DFT results

When the reaction AsH3(g) → AsH2* + H* (dissociative adsorption) at the two atoms of one dimer (bare Si and bare Si) on otherwise Cl-covered Si(001)-2×1 (2.36 nm² cell) is calculated with transition-state theory on HSE06-D3(BJ)//r²SCAN+rVV10 with a CCSD(T) cluster correction (remark: r2SCAN+rVV10 missed its lab check on barriers), the log10 of the rate in s⁻¹ per unoccupied site for gas-phase reactant at 1 Torr crossing the barrier at 800 °C is 4.4, the log10 of the rate in s⁻¹ per unoccupied site for gas-phase reactant at 1 Torr crossing the barrier at 1000 °C is 4.1, the log10(k/s⁻¹) from the adsorbed state at 400 °C is 7.8, the log10(k/s⁻¹) from the adsorbed state at 600 °C is 8.9, the log10(k/s⁻¹) from the adsorbed state at 800 °C is 9.6 and the log10(k/s⁻¹) from the adsorbed state at 1000 °C is 10.1.
We ran ωB97M-V//ωB97X-D3(BJ) on the product-side complex on the gas-phase ligand-exchange pathway from RuF5 + Si2H6 to RuHF4 + SiH3SiH2F (2S + 1 = 4) (remark: not checked against measurements) and found that its H − H(separated reactants) at 298 K is -231.3 kJ mol⁻¹.